DFT results

Crystal & Space group & System & Method & Remark & Result \\
\hline
ZrTeS4 & P2/m & - & LDA & doubtful: it includes the strain energy of another functional's geometry & ΔE$_f$ -0.87 eV atom⁻¹ \\
Ti$_3$Sn & Pm-3m, cubic & strained +2.25% in shear between [110] and [001] & OFR2 & doubtful & mean magnitude of the group velocity on the Fermi surface 1.846 10⁵ m/s \\
CrCoCuCd & P4/nmm & - & PBEsol & - & density ρ 8.945 g cm⁻³; average nearest-neighbor distance 2.535 Å; lattice parameter a 3.884 Å; cell length c 7.062 Å; average distance from the Cd site to its 8 nearest neighbors 2.624 Å \\
TaV2C2 & R-3m & - & PBEsol & - & D(E) averaged from about 0.2 eV below to about 0.2 eV above E$_F$ 0.521 states/eV per atom \\